Within BLYP, the rhombohedral PbCdSSe (11-20) surface (space group R3m) (10.6 Å thick layer) is found to have an ionization potential (IP) of 4.94 eV.

the orthorhombic Al3P2As (010) surface (space group Imm2) (17.6 Å thick layer) was studied in PBE0@PBE, where its ionization potential (IP) equals 6.30 eV.

the trigonal In2PSb (11-20) surface (space group P3m1) (6.7 Å thick layer) was studied in PBE+D3, where its ionization potential (IP) equals 4.98 eV.

A sheet of WMoO6 (space group Pmn21) (2 layers) was studied in rev-vdW-DF2, where its ionization potential (IP) equals 9.02 eV.

the monoclinic InGaAlN3 (100) surface (space group P2_1) (9.8 Å thick layer) was studied in PBEsol+D3(BJ), where its ionization potential (IP) equals 5.44 eV.

Within PBE0@PBE, a 2D sheet of monoclinic WMoS4 (space group Cm) (1-layer-thick film) is found to have an ionization potential (IP) of 6.38 eV.

Within AM05, the orthorhombic CdZn2S2Se (100) surface (space group Imm2) (7.9 Å thick layer) is found to have an ionization potential (IP) of 5.86 eV.

A 2D sheet of orthorhombic vanadium(III) oxide chloride (space group Pmmn) (2 layers thick) was studied in r²SCAN, where its ionization potential (IP) equals 5.60 eV.